Computed values

RuPtAgAl (P4_2/mmc) by PBEsol -> cell volume per atom 14.6 Å³/atom
GeSi7 (P-43m), -2.4% biaxial strain in the (001) plane by GFN1-xTB (tight binding) (remark: without LO-TO splitting) -> highest-frequency Γ mode without LO–TO splitting 463 cm⁻¹
double perovskite Cs2KInF6, +1.5% shear strain between [110] and [001] by HSE06@PBE -> calculated smallest direct gap 7.686 eV
Hf3SnO8 (Pmm2), -1% uniaxial strain along [100] by PBE -> lattice parameter a 3.536 Å, b-axis length 7.289 Å, lattice constant c 5.318 Å, crystallographic density D_x 9.475 g cm⁻³, mean nearest-neighbour (NN) spacing 2.044 Å, shortest bond length from Hf to its first coordination sphere 2.032 Å